Mg2TiO4 (I-42d, No. 122)
functional: DFT-PBEsol
lowest ω_opt(Γ) (< 0 if imaginary): 121.3 cm⁻¹
one-third of the trace of the high-frequency dielectric tensor: 3.291
mean long-wavelength refractive index: 1.814
optical birefringence (extraordinary minus ordinary): -0.026
measured: Mg2TiO4 (cubic, Fd-3m): refractive index = 1.959 (at 589 nm)

La4SbAs2Te (P2/m, No. 10)
functional: DFT-HSE06
lowest ω_opt(Γ) (< 0 if imaginary): 69.65 cm⁻¹

NbAlN (P4/nmm)
functional: BEEF-vdW
lowest ω_opt(Γ) (< 0 if imaginary): 140.7 cm⁻¹

MnFe4Pt15 (P4/mmm)
functional: PET-OMat-S (machine-learned potential)
lowest ω_opt(Γ) (< 0 if imaginary): 38.14 cm⁻¹

CdScAlSe2Te2 (C2, No. 5)
functional: PET-MAD-S 1.6 (machine-learned potential)
lowest ω_opt(Γ) (< 0 if imaginary): 46.62 cm⁻¹

K3RhClF5 (Cm)
functional: PET-MAD-S 1.6 (machine-learned potential)
lowest ω_opt(Γ) (< 0 if imaginary): -44.51 cm⁻¹

ZrFeRhIn (F-43m)
functional: MACE-MPA-0 (machine-learned potential)
lowest ω_opt(Γ) (< 0 if imaginary): 154.4 cm⁻¹

SrPdBr6 (R-3, No. 148)
functional: DFT-PBEsol
lowest ω_opt(Γ) (< 0 if imaginary): 47.76 cm⁻¹